We ran r2SCAN on the (10$\bar{2}$) surface plane of monoclinic Cr$_{3}$FeAs$_{4}$ (P2/m, #10) and found that its work function is 4.8 eV.
We ran r2SCAN on the (104) surface plane of tetragonal Mn$_{3}$FeCo$_{4}$ (P4/mmm, #123) and found that its work function is 4.4 eV.
When the (321) surface of V (Im-3m) is calculated with r2SCAN, the work function is 4.2 eV. Experimentally, V (Im-3m) has a work function of 4.3 eV (bulk).
When the (113) surface of TbCr2Si2C (P4/mmm) is calculated with r2SCAN, the work function is 4.3 eV.